Q: What does rev-vdW-DF2 give for the reaction Al(CH3)3* → Al(CH3)2* + CH3* on Rh(111) precovered with 1.3 hfac per nm² (1.57 nm² cell, hfac: hexafluoroacetylacetonate)?
A: The Al-C distance in the transition state (breaking bond) is 2.96 Å, the magnitude of the transition state's imaginary frequency (rigid slab) is 87 cm-1, the net Bader charge on the adsorbate in the transition state is 0.95 e and the zero-point correction to the forward barrier is 0.00 eV.